Calculated properties

When the intermediate in the aqueous cleavage of the In-O bond of InCl2(H2O)-OIn(OH)2(H2O) (a cluster model of In2O3) by HF with H3O⁺ (3 further explicit waters, etchant at 1 mol/L, its parts already together, a path on which the metal first binds the new group; at this point: with the bond whole and a new group other than water on the metal) is calculated with ωB97M-V/SMD//B3LYP-D4, the Wiberg bond index (WBI) for the In-O bond to the departing group is 0.36, the IAO atomic charge at the In centre is 1.35 e, the leaving-oxygen IAO charge is -0.90 e and the Wiberg index of the In–F bond just formed is 0.35.
When the transition state in the aqueous cleavage of the In-O bond of In(OH)2(H2O)-OSn(OH)3 (a cluster model of an oxide of In, Ga, Zn or Sn, such as IGZO or ITO) by OH⁻ (3 further explicit waters, etchant at 1 mol/L, hydrolysis; at this point: In-O breaks and H transfer) is calculated with ωB97M-V/SMD//B3LYP-D4, the Wiberg bond index (WBI) for the In-O bond to the departing group is 0.07, the IAO atomic charge at the In centre is 1.58 e and the leaving-oxygen IAO charge is -0.89 e.